Calculated properties

| formula | case | functional | remark | result |
|---|---|---|---|---|
| bare Cu(111) surface | inhibitor layer of pivalic acid (bound by tBuCOOH → C5H9O2* + ½ H2), 1.48 nm² cell | rev-vdW-DF2//r2SCAN+rVV10 | r2SCAN+rVV10 missed its lab check on layers' densities and losses | saturation coverage, until sites run out or further molecules gain over 0.6 eV less than the first 3.4 molecules per nm² |
| bare TiN(100) | inhibitor layer of pyridine (bound by pyridine → C5H4N* + ½ H2), 1.78 nm² cell | rev-vdW-DF2//r2SCAN+rVV10 | r2SCAN+rVV10 missed its lab check on layers' densities and losses; its electronic state is in doubt | saturation coverage, until sites run out or further molecules gain over 0.5 eV less than the first 4.5 molecules per nm² |
| amorphous Al2O3 with 7.2 OH/nm² | inhibitor layer of 1-hexyne (bound by BuCCH + H* → C6H11*), 1.11 nm² cell | ωB97M-V//r2SCAN+rVV10 | r2SCAN+rVV10 missed its lab check on layers' densities and losses; one patch of a glass that a learned potential made; sensitive to the site; the slab has a lower form; this layer may not form | saturation coverage, until sites run out or further molecules gain over 0.6 eV less than the first 4.5 molecules per nm² |
| Cu2O(100) with 5.6×10¹⁴ cm⁻² bridging OH (copper native oxide model) | inhibitor layer of butanethiol (bound by BuSH + OH* → C4H9S* + H2O), 1.43 nm² cell | r2SCAN+rVV10 | this method missed its lab check on layers' densities and losses | saturation coverage, until sites run out or further molecules gain over 0.5 eV less than the first 5.6 molecules per nm² |
| bare Pt(111) surface | inhibitor layer of butanethiol (bound by BuSH → C4H9S* + ½ H2), 1.67 nm² cell | RPBE//r2SCAN+rVV10 | r2SCAN+rVV10 missed its lab check on layers' densities and losses | saturation coverage, until sites run out or further molecules gain over 1.7 eV less than the first 5.4 molecules per nm² |
| bare Ru(0001) | inhibitor layer of bis(dimethylamino)dimethylsilane (bound by SiMe2(NMe2)2 → SiC6H17N2* + ½ H2), 1.57 nm² cell | rev-vdW-DF2//r2SCAN+rVV10 | r2SCAN+rVV10 missed its lab check on layers' densities and losses | saturation coverage, until sites run out or further molecules gain over 1.5 eV less than the first 1.9 molecules per nm² |
| disordered RuO2 adlayer on Ru(0001) with surface OH coverage of 3.8 per nm² (model of native RuOx on Ru) | inhibitor layer of (dimethylamino)trimethylsilane (bound by SiMe3(NMe2) + H* → SiC3H9* + C2H7N), 1.57 nm² cell | RPBE//r2SCAN+rVV10 | r2SCAN+rVV10 missed its lab check on layers' densities and losses; its electronic state is in doubt; one patch of a glass that a learned potential made | saturation coverage, until sites run out or further molecules gain over 0.7 eV less than the first 2.5 molecules per nm² |
| amorphous SiO2 with 4.1 OH per nm² | inhibitor layer of butanoic acid (bound by nPrCOOH + OH* → C4H7O2* + H2O), 1.45 nm² cell | rev-vdW-DF2//r2SCAN+rVV10 | r2SCAN+rVV10 missed its lab check on layers' densities and losses; one patch of a glass that a learned potential made; the slab has a lower form | saturation coverage, until sites run out or further molecules gain over 0.7 eV less than the first 3.4 molecules per nm² |
| bare Mo(110) surface | inhibitor layer of N,N-dimethylaniline (bound by PhNMe2 → C8H10N* + ½ H2), 1.54 nm² cell | optB88-vdW//r2SCAN+rVV10 | r2SCAN+rVV10 missed its lab check on layers' densities and losses | saturation coverage, until sites run out or further molecules gain over 2.0 eV less than the first 2.0 molecules per nm² |
| bare (010) surface plane of NiSi (Pnma indexing, shortest cell edge along b) | inhibitor layer of aniline (bound by aniline → C6H6N* + H*), 1.13 nm² cell | RPBE//r2SCAN+rVV10 | r2SCAN+rVV10 missed its lab check on layers' densities and losses; the slab has a lower form | saturation coverage, until sites run out or further molecules gain over 1.0 eV less than the first 1.8 molecules per nm² |
| hydroxylated m-ZrO2(-111) surface (4.5 bridging OH/nm²) | inhibitor layer of pyridine (bound by pyridine → pyridine*), 1.33 nm² cell | optB88-vdW//r2SCAN+rVV10 | r2SCAN+rVV10 missed its lab check on layers' densities and losses; this layer may not form | saturation coverage, until sites run out or further molecules gain over 0.5 eV less than the first 4.5 molecules per nm² |
| amorphous HfO2 with 6.7 OH per nm² | inhibitor layer of 1,3-dimethylimidazol-2-ylidene (bound by IMe + H* → C5H9N2*), 1.19 nm² cell | rev-vdW-DF2//r2SCAN+rVV10 | r2SCAN+rVV10 missed its lab check on layers' densities and losses; one more molecule would fit; one patch of a glass that a learned potential made | saturation coverage, until sites run out or further molecules gain over 0.5 eV less than the first 0.8 molecules per nm² |
| a-MoO3 with 4.1 OH/nm² (Mo native oxide model) | inhibitor layer of butanal (bound by butanal → C4H8O*), 1.46 nm² cell | HSE06-D3(BJ)//r2SCAN+rVV10 | r2SCAN+rVV10 missed its lab check on layers' densities and losses; one patch of a glass that a learned potential made; some protons have moved; this layer may not form | saturation coverage, until sites run out or further molecules gain over 0.5 eV less than the first 4.8 molecules per nm² |
| wurtzite-structure (B4) CoO(0001) with 5.7 bridging OH per nm², standing in for the native oxide of cobalt | inhibitor layer of aniline (bound by aniline + OH* → C6H6N* + H2O), 1.40 nm² cell | HSE06-D3(BJ)//r2SCAN+rVV10 | r2SCAN+rVV10 missed its lab check on layers' densities and losses | saturation coverage, until sites run out or further molecules gain over 0.5 eV less than the first 3.6 molecules per nm² |
| amorphous TiO2 with 4.1 OH/nm² | inhibitor layer of (dimethylamino)trimethylsilane (bound by SiMe3(NMe2) + H* → SiC3H9* + C2H7N), 1.46 nm² cell | optB88-vdW//r2SCAN+rVV10 | r2SCAN+rVV10 missed its lab check on layers' densities and losses; one patch of a glass that a learned potential made | saturation coverage, until sites run out or further molecules gain over 0.7 eV less than the first 3.4 molecules per nm² |
| bare W(110) | inhibitor layer of octylphosphonic acid (bound by OctPO3H2 → PC8H18O3* + ½ H2), 1.48 nm² cell | RPBE//r2SCAN+rVV10 | r2SCAN+rVV10 missed its lab check on layers' densities and losses; its electronic state is in doubt | saturation coverage, until sites run out or further molecules gain over 2.0 eV less than the first 4.7 molecules per nm² |